Q: What does ωB97X-D3(BJ) give for the vapor-phase conversion of MoOCl4 and GeH3 into MoOCl3 and GeH3Cl by an abstraction mechanism?
A: The reaction entropy at 298 K and 1 bar is 30.0 J/(mol K) and the zero-point contribution to the reaction enthalpy is 6.5 kJ/mol.

Task: estimate the r²SCAN ΔSCF on r²SCAN+rVV10 geometries result for an N atom (in BClH3N2; bonded to 2 H and N; donating an H bond to N) of the adsorbed product of the step N-BCl2* + N2H4 → N-BCl(NHNH2)* + HCl (earlier: BCl3 binds at N-H and loses Cl as HCl) on (0001) surface of β-Si3N4 with NH2 and NH coverages of 6.0 and 6.0 nm⁻² (0.67 nm⁻² coverage) (remark: its lab check passed, but had no case like this; the product may have lower forms).
Answer: core-level N 1s binding energy (from the vacuum level of the adsorbate-free surface, calibrated to one measured line) 403.51 eV, core-level N 1s binding-energy shift (relative to the substrate's own line) 3.09 eV, initial-state part of the N 1s shift (relative to the substrate's own line) 1.72 eV and final-state (screening) part of the N 1s shift (relative to the substrate's own line) 1.37 eV

Task: estimate the r²SCAN on r²SCAN+rVV10 geometries result for a free-standing (-111) film of 6 cation layers cut from monoclinic (P21/c) HfO2 (bare, doped with 2 Dy for Hf and 1 O vacancy per 44 Å² cell, dopants in the second cation layer) (remark: the same calculation in r2SCAN+rVV10 missed its lab check; includes a move of the O vacancy to the surface).
Answer: segregation energy from the film's middle (negative if favorable) -0.488 eV per Dy

Task: estimate the r²SCAN result for a germanium dangling bond back-bonded to three O atoms with an Cl atom added, near the interface of GeO2 on germanium(001) (3.6 Å from interface 2 on the amorphous GeO2 side) (remark: one site in one model; shallow levels aren't counted; a lower structure may be missing).
Answer: stable charge across the gap of Ge 0.00 e

Q: What does RPBE give for Mg3/Ru(0001) (minimum-energy configuration found, non-reacted with the surface) (remark: the same calculation in r2SCAN+rVV10 missed its lab check; a much lower form may have been missed; the program warned about an electronic state; the heaped form may be barely stable, or a saddle)?
A: The binding energy per atom against isolated adatoms (positive if bound) is -0.05 eV, the energy to detach one atom as an isolated adatom is -0.09 eV, the energy per atom relative to the bulk metal is -0.59 eV and the binding energy per atom against free atoms (positive if bound) is 1.92 eV.

Task: estimate the PBEsol at r²SCAN's lattice result for N_i-B_Ga in wurtzite GaN (charge +2, Cs symmetry, local vibrational mode: the highest of 11, shared by the defect's B and N).
Answer: harmonic wavenumber 1332 cm-1

Task: estimate the PBEsol result for the band of the symmetric C-H stretch of CH3 bonded to Si (3 modes per cell) at the reacting site before the step SiMe3* → SiMe2* + Me* (earlier: SiMe3(NMe2) dissociates at its bond to NMe2) on uncovered (111) face of aluminum (1.1 nm² surface cell) (remark: not checked against measurements).
Answer: infrared intensity (per cell, field normal to the surface) 12 km/mol

Task: estimate the LAK on r²SCAN geometries result for an H atom (neighbours Zn at 1.65 Å (which has 3 O), Zn at 1.67 Å (3 O); nearest O at 2.63 and 2.78 Å) at an O vacancy holding one H (charge +1; as H on metal; the missing O was bonded to 1 Ga and 3 Zn; nearest metals Zn at 2.0 Å, Zn at 2.2 Å, Ga at 2.3 Å, Zn at 2.7 Å and Zn at 3.3 Å) in amorphous In-Ga-Zn oxide (In:Ga:Zn = 2:1:2) (remark: such values missed their lab check, which had only other elements; a learned potential made the glass).
Answer: quadrupole coupling C_Q of ²H 0.080 MHz and field-gradient asymmetry η 0.23

Task: estimate the r²SCAN+rVV10 result for the etch reaction ZnCl2(s) + 2 Htfac(g) → Zn(tfac)2(g) + 2 HCl(g) (tfac = trifluoroacetylacetonate) of bulk crystalline ZnCl2 (space group Pna21).
Answer: overall reaction energy per atom removed 1.76 eV

Q: What does HSE06 give for Zr on C's site in C (space group Fd-3m) (in its lowest form at each charge)?
A: The transition level above the valence band top at a hydrostatic volume change of -1.5% (+1/0) is 0.475 eV, the transition level above the valence band top at a hydrostatic volume change of +1.5% (+1/0) is 0.461 eV, the transition level above the valence band top at -2% biaxial strain in the (001) plane in the most favourable orientation (+1/0) is 0.414 eV, the transition level above the valence band top at +2% biaxial strain in the (001) plane in the most favourable orientation (+1/0) is 0.249 eV, the transition level above the valence band top at -1% strain under uniaxial stress along [110] in the most favourable orientation (+1/0) is 0.456 eV and the transition level above the valence band top at +1% strain under uniaxial stress along [110] in the most favourable orientation (+1/0) is 0.455 eV.

Q: What does PBEsol ΔSCF on r²SCAN geometries give for Sc on Si's site in Si2N2O (space group Cmc21) (charge -1, atom: N with 2 Si at 1.66 Å and 1 Sc at 2.00 Å, 2.0 Å from the defect) (remark: such values missed their lab check)?
A: The core-level N 1s binding-energy shift (relative to the perfect crystal) is -1.93 eV.

Task: estimate the r²SCAN+rVV10 result for the reaction H(g) + F* → HF(g) (abstraction by a radical) at a surface Si atom on otherwise H-covered 4H-SiC(11-20) (a neighbouring C bears H, 1.07 nm² cell) (remark: not checked against measurements).
Answer: adsorption energy before reaction (negative if bound) -0.07 eV, reaction energy (from the separated reactants to the separated products) 0.75 eV, reaction energy (from the separated reactants to the adsorbed products, before desorption) 0.39 eV and desorption energy of the gaseous product 0.35 eV